Simulation summary

Formula; Symmetry; Case; Theory; Remark; γ_surf [J/m^2]
CuGe₂As₃; Cc; (13-1) face; PBEsol; -; 0.70
In4Te; I4/m; (231) surface; r²SCAN+rVV10; perhaps lowered by a distortion; 0.36